When SnTiHf [P6̄2m, hexagonal] is calculated with DFT (r2SCAN), the ρ is 9.363 g/cm³, the average nearest-neighbor distance is 2.815 angstrom, the lattice parameter a is 7.442 angstrom, the lattice constant c is 3.828 angstrom and the mean Hf–neighbor distance (11 nearest neighbors) is 3.111 angstrom.
When Zn₄MgSe₄Te [Imm2, orthorhombic] is calculated with HSE12, the theoretical energy gap is 2.5 eV.
When GdS₂ (gadolinium disulfide) [P2₁/c, monoclinic] is calculated with DFT (r2SCAN), the magnetization M is 2.3 μ_B/atom.
We ran DFT (LDA) on a neutral Al vacancy (10-fold site) in BaFe2Al9 [P6/mmm] (24-atom cell) and found that its density of electronic states g(E) within roughly 0.4 eV on either side of the Fermi level is 0.550 states/eV per atom.
When Ga5Al3As8 [P-4m2] is calculated with DD-RSH-CAM, the theoretical largest gap near E_F is 1.913 eV and the theoretical energy gap between occupied and unoccupied states is 1.913 eV.
We ran optB86b-vdW on HfYGe [P4/nmm, tetragonal] and found that its density of electronic states g(E) within roughly 0.4 eV on either side of the Fermi level is 0.803 states/eV per atom.
When the (112̄0) Ni₃Co surface [R3̄m, rhombohedral] (6.1 Å film) is calculated with DFT (PBEsol), the WF is 4.6 eV.
When a neutral P-on-Al antisite (next to 2 As and 2 P) in Al4PAs2Sb [Amm2] (32-atom cell, from the pure elements) is calculated with DFT (PBEsol), the energy of formation is 2.6 eV.